DFT results

Task: estimate the r2SCAN+rVV10 result for triclinic Ba₃P₁₄ in #2.
Answer: ρ_calc 3.11 g/cm^3 and cohesive energy 3.86 eV/atom